DFT results

| compound | system | functional | remark | depth of the bulk valence band maximum below the vacuum level of the positive polar face [eV] | ionisation energy from the bulk band edge (polarisation's negative face) [eV] |
|---|---|---|---|---|---|
| polar o-phase (Pca21) Hf0.5Zr0.5O2 (111) film with 5 layers of metal ions and vacuum on both sides | Ps along c, interleaved Hf and Zr atomic layers, double-sided H2O adsorption, 6 per side per 45 Å² cell | one-shot HSE06 on r2SCAN+rVV10 orbitals and geometries | this method missed its lab check; some molecules are loosely bound and turn easily; sensitive to the arrangement of H; the k-mesh can miss a band edge | 5.79 | 8.55 |